{"formula": "Ir", "sg": "Fm-3m", "case": "cleavage through a sheet of Cu on Ir sites in the (111) plane, 3.91 Cu per nm² or 1 per 4 primitive cells of the plane, neutral cell, cut between atomic planes 2.22 Å apart", "xc": "PBEsol on rescaled r2SCAN geometries", "remark": "not checked against measurements", "change in the work of rigid separation from the pure host value, per copper atom [eV]": -0.22, "critical stress σc for rigid cleavage, estimated at the r²SCAN peak-stress opening [GPa]": 41.9, "relative change in peak traction compared with the pure crystal, estimated at the r2SCAN peak opening [%]": -6.4}